{"compound": "bare Ru(0001)", "system": "tetrakis(tert-butoxo)hafnium adsorbed on a full inhibitor layer of 3-hexyne (bound by hexyne → C6H9* + ½ H2; 3.2 per nm²), less one molecule per cell,, 1.57 nm² cell", "method": "r2SCAN+rVV10", "shortest distance from the molecule's Hf to an inhibitor's H [Å]": 3.07, "height of the precursor's Hf above the undisturbed layer's top heavy atom [Å]": 3.7, "net Bader charge of the adsorbed molecule [e]": 0.01}
{"compound": "bare W(110)", "system": "bis(cyclopentadienyl)dimethylhafnium adsorbed on a full inhibitor layer of ethanol (bound by EtOH → C2H5O* + ½ H2; 6.7 per nm²), less one molecule per cell,, 1.48 nm² cell", "method": "r2SCAN+rVV10", "remark": "the reference layer relaxed to a lower form", "shortest distance from the molecule's Hf to an inhibitor's H [Å]": 3.27, "height of the precursor's Hf above the undisturbed layer's top heavy atom [Å]": 3.2, "net Bader charge of the adsorbed molecule [e]": 0.01}